Computed values

We ran HSE06-D3(BJ)//r2SCAN+rVV10 with a ωB97M-V cluster correction on the etch step (*Si)2(*SiCl)SnCl + Cl2(g) → (*Si)(*SiCl)SnCl2 + *SiCl (Cl2 breaking the Sn-Si back bond; Sn in place of the reacting Si atom) on silicon (100) surface in the 2×1 reconstruction with one chlorine atom at each end of every dimer (lateral cell size: 1.18 nm²) (remark: not checked against measurements) and found that its energy of adsorption before reaction (negative = favourable) is -0.17 eV and its relative energy of the product (separated reactants = 0) is -1.54 eV.

We ran rev-vdW-DF2//r2SCAN+rVV10 on the reaction O-SiCl3* + H → O-SiCl2* + HCl (ligand's removal by a hydrogen atom; following O-H* + SiCl4 → O-SiCl3* + HCl; the grafted Si is bonded to one O of the surface) on hydroxylated α-cristobalite SiO₂(101) with 4.9 single silanols per nm² (1.63 nm² simulation cell) (remark: not checked against measurements) and found that its ΔE_ads before reaction (negative if bound) is -0.08 eV, its reaction energy with both reactants and products at infinite separation is 0.06 eV, its pre-desorption reaction energy, from separated reactants to adsorbed products is -0.23 eV and its desorption energy E_des (gaseous product) is 0.29 eV.